Computed values

Compound, Space group, Case, Method, Remark, Result
gas-phase dissociative ionization e⁻ + InH3(SMe2) → InH3⁺ (as loosely held pieces) + Me2S + 2 e⁻, -, -, PBE0-D3(BJ)//ωB97X-D3(BJ), not checked against measurements, thermochemical threshold energy at 0 K 10.14 eV
amorphous SiO₂ with 4.1 OH/nm², -, "band of the antisymmetric C-H stretch of CH2 bonded to C and Si (mixed with the antisymmetric C-H stretch of CH2 bonded to two C; one mode per cell) at the reacting site after the step O-H* + Si(nPr)Cl3 → O-Si(nPr)Cl2* + HCl, 1.5 nm² cell", rev-vdW-DF2, "one small patch, and a learned potential made the glass; the product may have lower forms", mean length of the stretching bonds 1.106 Å
NaLuPd₆O₈, Pm-3, r2SCAN structure, r2SCAN, "it has a gap, or nearly one, in some functional, so may be no metal", mean Fermi velocity 2.01 ×10⁵ m/s
amorphous GaZnO_x (Ga/Zn = 1/5), -, "Zn atom (bonded to 4 O; 3.39 Å from the defect) at interstitial H (charge -1; as a hydroxyl; nearest metals Zn at 2.5 Å, Zn at 2.5 Å, Zn at 2.6 Å, Zn at 2.6 Å and Zn at 3.1 Å)", HSE06 on r²SCAN geometries, "such values missed their lab check; a learned potential made the glass; metals trap two of the electrons, and in HSE06 such forms are almost never as stable as charge +1; includes a lasting rearrangement of the glass", quadrupole coupling C_Q of ⁶⁷Zn 20.0 MHz